Simulation summary

Ti3MoRu4 (space group P4/mmm) / r2SCAN / density of states within about 0.2 eV of the Fermi level 0.508 states/eV per atom
Pb3Hg2ZnS6 (space group P3m1) / r2SCAN / computed smallest direct gap 0.774 eV